First-principles data

Task: estimate the DFT-r2SCAN result for monoclinic K2Tl3NpO6 (C2/m).
Answer: ΔE(VB1–VB2) 0.58 eV